Simulation summary

GGA-PBEsol run on CsIrF6 [R-3m], -0.75% uniaxial strain along [0001] (remark: doubtful: the average over energy may be far from the value at the Fermi level itself, and can even change the other way) finished: density of states within about 0.2 eV of the Fermi level = 0.968 states/eV per atom
r2SCAN+SOC run on BaZn2Si [Cmcm] finished: density of states within about 0.2 eV of the Fermi level = 0.278 states/eV per atom, energy relative to the R3m structure = -33.18 meV/atom
LDA run on WIrCoCu [F-43m], under 6 GPa pressure finished: density of states within about 0.2 eV of the Fermi level = 0.755 states/eV per atom, mean Fermi velocity = 2.453 10⁵ m/s, spin polarisation near the Fermi level = 18.85 %, largest spin moment on one atom = 0.758 μB
r2SCAN+D3(BJ) run on TaS2 [R-3m], -3% uniaxial strain along [11-20], other dimensions held finished: density of states within about 0.2 eV of the Fermi level = 0.462 states/eV per atom, mean Fermi velocity = 5.669 10⁵ m/s, energy relative to the unstrained cell = 10.42 meV/atom, uniaxial stress, positive in tension = -5.747 GPa
r²SCAN run on CaCo5 [P6/mmm], sheared by +2.4% between the [11-20] and [1-100] axes (remark: doubtful: the cells may be in different spin or electronic states, so their differences needn't come from the stated change) finished: density of states within about 0.2 eV of the Fermi level = 0.948 states/eV per atom, spin polarisation near the Fermi level = -78.63 %, largest spin moment on one atom = 1.829 μB
GGA-PBEsol run on V4Mn4Co [I4/mmm] finished: density of states within about 0.2 eV of the Fermi level = 0.863 states/eV per atom, spin polarisation near the Fermi level = 5.55 %, largest spin moment on one atom = 1.647 μB
GGA-PBEsol run on Zr4CrMn3 [P4/mmm] (remark: doubtful) finished: density of states within about 0.2 eV of the Fermi level = 1.281 states/eV per atom, spin polarisation near the Fermi level = -14.82 %, largest spin moment on one atom = 1.860 μB
GGA-PBEsol run on CoAu3Al4 [P-3m1], at the lattice parameters of CoAu3Sn4 finished: density of states within about 0.2 eV of the Fermi level = 0.607 states/eV per atom
GGA-PBEsol run on V3In [Cmcm], at the lattice parameters of V3Al finished: density of states within about 0.2 eV of the Fermi level = 0.775 states/eV per atom, shear modulus (Hill average) = 80.09 GPa, Young's modulus (Hill average) = 215.9 GPa, Poisson's ratio (Hill average) = 0.348, longitudinal speed of sound in a polycrystal = 6.447 km/s, transverse speed of sound in a polycrystal = 3.114 km/s
GGA-PBEsol run on Nb2W3 [R-3m] finished: density of states within about 0.2 eV of the Fermi level = 0.498 states/eV per atom
r²SCAN run on SrCa3Cu4 [P3m1] finished: density of states within about 0.2 eV of the Fermi level = 0.519 states/eV per atom
r²SCAN run on Cs2AgSnBr5Cl [I4mm] finished: density of states within about 0.2 eV of the Fermi level = 0.135 states/eV per atom, shear modulus (Hill average) = 11.68 GPa, Young's modulus (Hill average) = 30.67 GPa, elastic constant C11 = 41.23 GPa, elastic constant C12 = 22.51 GPa, elastic constant C13 = 18.22 GPa
LDA run on MoPt2 [Immm] finished: density of states within about 0.2 eV of the Fermi level = 0.609 states/eV per atom, mean Fermi velocity = 5.375 10⁵ m/s
HSE06+D3(BJ) run on ordered Hf0.5Zr0.5SeTe [P-3m1] finished: density of states within about 0.2 eV of the Fermi level = 0.175 states/eV per atom
BLYP run on Ni3FeS4 [I-42m] finished: density of states within about 0.2 eV of the Fermi level = 0.916 states/eV per atom
BLYP run on BaAl2NbO6 [I-42m], under 6 GPa pressure finished: density of states within about 0.2 eV of the Fermi level = 0.561 states/eV per atom
optPBE-vdW run on MnGaAl3 [Imma], (001) plane strained biaxially by -0.75% finished: density of states within about 0.2 eV of the Fermi level = 0.427 states/eV per atom, spin polarisation near the Fermi level = -1.96 %, largest spin moment on one atom = 0.566 μB
r²SCAN run on Ba2CoUO6 [Fm-3m] (remark: doubtful) finished: density of states within about 0.2 eV of the Fermi level = 0.609 states/eV per atom, spin polarisation near the Fermi level = -99.12 %
PBEsol+SOC run on MnCo [Pm-3m], +4.5% uniaxial strain along [001] finished: density of states within about 0.2 eV of the Fermi level = 0.942 states/eV per atom, largest spin moment on one atom = 2.759 μB, largest orbital moment on one atom, in size = 0.041 μB
r²SCAN run on RuCo3Pt2Ni2 [P-4m2], under 4 GPa pressure finished: density of states within about 0.2 eV of the Fermi level = 0.713 states/eV per atom, spin polarisation near the Fermi level = -38.46 %, largest spin moment on one atom = 2.117 μB
GGA-PBEsol run on TiPdGe [P-62m], +0.8% uniaxial strain along [0001] finished: density of states within about 0.2 eV of the Fermi level = 0.559 states/eV per atom, energy relative to the unstrained cell = 0.421 meV/atom, uniaxial stress, positive in tension = 0.891 GPa
GGA-PBEsol run on LaZnGa [Imm2] finished: density of states within about 0.2 eV of the Fermi level = 0.546 states/eV per atom
HSEsol run on HfCo5 [Cmmm] finished: density of states within about 0.2 eV of the Fermi level = 0.360 states/eV per atom, spin polarisation near the Fermi level = -55.81 %, largest spin moment on one atom = 1.878 μB
r²SCAN run on Nb5Ru [Cmmm] finished: density of states within about 0.2 eV of the Fermi level = 0.738 states/eV per atom